Calculated properties

Formula & Symmetry & Method & ΔH$_{f}$ [eV/atom] \\
\hline
RuGaAl & P4/mmm & r²SCAN+rVV10 & -0.6 \\
Rb2K(TeO3)F & Cm & LDA & -2.0 \\
monoclinic NaYGeS$_{4}$ & P2$_{1}$, No. 4 & r2SCAN & -1.4 \\
orthorhombic Rb$_{2}$(N$_{3}$)Br & Pmc2$_{1}$, No. 26 & r2SCAN & -0.8 \\